Calculated properties

When Ag substituting for Pt in SrPtGa3 (I4mm) (1 in 5) is calculated with r²SCAN+SOC (remark: doubtful: it includes the strain energy of another functional's geometry), the substitution energy E_sub is 1.6 eV.

We ran hybrid DFT (HSE06) on the In_Sn defect in MgGa₂SnN₄ (I4̄2m, no. 121) (1 in 4) (remark: doubtful: it includes the strain energy of another functional's geometry) and found that its substitution energy E_sub is 2.1 eV.